First-principles data

When an Al(111)/Ca3BiN(110) stack, coincidence cell 2 is calculated with r2SCAN+rVV10 (remark: this method failed a lab check: work of separation), the work of separation is 0.771 J/m².

When a HfS2(0001)/BaSnF6(11-20) stack is calculated with r2SCAN+rVV10, the work of separation is 0.216 J/m², the shortest distance across is 2.94 Å and the interface dipole is -0.192 eV.

We ran r2SCAN+rVV10 on a Nb3Te(110)/ferroelectric orthorhombic ZrO2(110) stack (remark: this method failed a lab check: work of separation) and found that its work of separation is 2.54 J/m².

When a LaInO3(001)/SrN6(011) stack is calculated with r2SCAN+rVV10, the work of separation is 1.19 J/m², the shortest distance across is 2.40 Å and the interface dipole is -0.543 eV.

We ran r2SCAN+rVV10 on a Mo3B2(110)/MnTe(10-10) stack (remark: this method failed a lab check: work of separation) and found that its work of separation is 2.20 J/m².

We ran r2SCAN+rVV10 on a Bi2Ir2O7(111)/Ru(0001) stack and found that its work of separation is 3.14 J/m², its shortest distance across is 2.05 Å and its contact potential is -1.22 eV.

When P-3m1 SrZn2As2(0001) on R-3m Sb2Te3(0001) is calculated with r2SCAN+rVV10, the work of separation is 0.496 J/m², the shortest distance across is 2.83 Å and the interface dipole is 0.427 eV.

When a BaWO4(101)/SrMg2As2(10-11) stack is calculated with r2SCAN+rVV10, the work of separation is 0.619 J/m², the shortest distance across is 1.98 Å and the interface dipole is -1.70 eV.

We ran r2SCAN+rVV10 on Fm-3m Ag(100) on Pnma CaSnO3(010) (remark: this method failed a lab check: work of separation) and found that its work of separation is 1.25 J/m².

We ran r2SCAN+rVV10 on P4/mbm Nb3Si2(110) on I4/mmm Bi2O2Te(103) (remark: this method failed a lab check: work of separation) and found that its work of separation is 2.82 J/m².

We ran r2SCAN+rVV10 on a K2Se(111)/rhombohedral Al2O3(0001) stack and found that its work of separation is 1.15 J/m², its shortest distance across is 2.46 Å and its interface dipole is -2.08 eV.

We ran r2SCAN+rVV10 on P4/nmm LaSF(001) on R-3m RbLaSe2(10-14) and found that its work of separation is 0.479 J/m², its shortest distance across is 3.04 Å and its interface dipole is 0.566 eV.

We ran r2SCAN+rVV10 on a TiSi(110)/CaPdF6(01-12) stack (remark: this method failed a lab check: work of separation) and found that its work of separation is 3.85 J/m².

When a Ca(110)/YScO3(001) stack, coincidence cell 2 is calculated with r2SCAN+rVV10 (remark: this method failed a lab check: work of separation), the work of separation is 1.39 J/m².

We ran r2SCAN+rVV10 on an AgAlSe2(103)/K3As(10-10) stack and found that its work of separation is 0.964 J/m², its shortest distance across is 2.53 Å and its interface dipole is 3.14 eV.

When a KCl(100)/MgTe(10-10) stack is calculated with r2SCAN+rVV10, the work of separation is 0.337 J/m², the shortest distance across is 2.44 Å and the interface dipole is -1.99 eV.

We ran r2SCAN+rVV10 on a W2C(101)/Ge2Sb2Te5(0001) stack (remark: this method failed a lab check: work of separation) and found that its work of separation is 2.33 J/m².

When Ia-3 Lu2O3(110) on Pnma GdGaO3(100) is calculated with r2SCAN+rVV10, the work of separation is 1.99 J/m², the shortest distance across is 2.13 Å and the interface dipole is -0.802 eV.

We ran r2SCAN+rVV10 on a CaAl4O7(110)/monoclinic ZrO2(110) stack and found that its work of separation is 2.49 J/m², its shortest distance across is 1.72 Å and its interface dipole is -0.205 eV.

When a Ni(111)/AgScO2(0001) stack is calculated with r2SCAN+rVV10 (remark: this method failed a lab check: work of separation), the work of separation is 1.94 J/m².

We ran r2SCAN+rVV10 on a Ti3O(0001)/rhombohedral InSe(0001) stack (remark: this method failed a lab check: work of separation) and found that its work of separation is 2.39 J/m².

We ran r2SCAN+rVV10 on a ScSe(100)/WO3(001) stack (remark: this method failed a lab check: work of separation) and found that its work of separation is 1.61 J/m².

When a Mg3Nb6O11(11-20)/ZrSe3(001) stack is calculated with r2SCAN+rVV10, the work of separation is 1.27 J/m², the shortest distance across is 2.52 Å and the interface dipole is -1.05 eV.

When Fm-3m SrTe(100) on Fd-3m C(100) is calculated with r2SCAN+rVV10, the work of separation is 0.809 J/m² and the shortest distance across is 2.21 Å.